First-principles data

According to harmonic transition-state theory on optB88-vdW//rev-vdW-DF2, SiI3(ads) → SiI2(ads) + I(ads) on Si-terminated NbSi2(10-12) (remark: the same calculation in rev-vdW-DF2 missed its lab check on barriers; the surface itself rearranges) has a 300 °C reverse rate constant per site at unit coverages, log10(k/s⁻¹) of 7.7.